Li₃AlS₃ (P1, No. 1) | r2SCAN+rVV10 | net magnetization 0.0 μ_B/atom
La₂CoCrO₆ (P2₁/c, No. 14) | hybrid DFT (HSE06) | net magnetization 0.3 μ_B/atom
LuTlPo₂ (P6₃/mmc, No. 194) | r2SCAN+rVV10 | net magnetization 0.0 μ_B/atom
Ag₂BrCl (R3̄m, No. 166) | hybrid DFT (HSE06) | net magnetization 0.0 μ_B/atom